## Cd4Au4In3Sn in P-43m
GGA-PBEsol results
remark: doubtful
energy of mixing from CdAuSn and CdAuIn in the F-43m structure: -3.083 meV/atom